Q: What does r²SCAN+SOC give for Na substituting for Zr in ZrTe (P-6m2) (1 in 18)?
A: The N(E) within ~0.4 eV of E$_{F}$ is 0.389 states/eV per atom.

Q: What does LDA give for Ge substituting for As in Sc2AsO (R-3m) (1 in 7)?
A: The N(E) within ~0.4 eV of E$_{F}$ is 0.402 states/eV per atom.

Q: What does r²SCAN give for neutral antisite Co on the Cr sublattice (Co$_\text{Cr}$) in tetragonal CoCrV$_{4}$ (No. 123) (24-site supercell)?
A: The N(E) within ~0.4 eV of E$_{F}$ is 1.037 states/eV per atom.

Q: What does HSEsol give for the neutral Y self-interstitial (Y$_\text{i}$) in tetragonal GaYLa$_{2}$N (No. 123) (30-site supercell)?
A: The N(E) within ~0.4 eV of E$_{F}$ is 0.408 states/eV per atom.

Q: What does r²SCAN give for a neutral Ga-on-Mn antisite in TaMnGa2 (P4/mmm) (32-atom cell)?
A: The N(E) within ~0.4 eV of E$_{F}$ is 0.395 states/eV per atom, the spin polarisation near the Fermi level is -20.17 %, the net magnetic moment of the simulation cell (spin only) is 22.86 μ_B and the maximum local spin moment is 3.606 μ_B.

Q: What does optB88-vdW give for a neutral Ba-site vacancy (V$_\text{Ba}$) in orthorhombic Al$_{2}$PtBa (No. 63) (32-site supercell)?
A: The N(E) within ~0.4 eV of E$_{F}$ is 0.495 states/eV per atom.

Task: estimate the N12 result for a neutral Co-site vacancy (V$_\text{Co}$) in rhombohedral Al$_{3}$CoTa$_{2}$ (No. 166) (24-site supercell).
Answer: N(E) within ~0.4 eV of E$_{F}$ 0.787 states/eV per atom

Task: estimate the r²SCAN+rVV10 result for a neutral Cr-site vacancy (V$_\text{Cr}$) in cubic CrFrN$_{2}$ (No. 227) (32-site supercell).
Answer: N(E) within ~0.4 eV of E$_{F}$ 0.185 states/eV per atom

Task: estimate the OFR2 result for neutral antisite N on the C sublattice (N$_\text{C}$) in trigonal TaTi$_{2}$C$_{2}$N (No. 164) (24-site supercell).
Answer: N(E) within ~0.4 eV of E$_{F}$ 0.365 states/eV per atom

Task: estimate the HSE06 result for neutral antisite Pd on the Cu sublattice (Pd$_\text{Cu}$) in triclinic Cu$_{2}$PdPt$_{8}$ (No. 2) (33-site supercell).
Answer: N(E) within ~0.4 eV of E$_{F}$ 0.795 states/eV per atom

Task: estimate the LDA result for 6R-TaSe2 (R3m).
Answer: N(E) within ~0.4 eV of E$_{F}$ 0.559 states/eV per atom

Q: What does HSE06 give for orthorhombic BiSc$_{4}$Se$_{3}$ (No. 47)?
A: The N(E) within ~0.4 eV of E$_{F}$ is 0.469 states/eV per atom.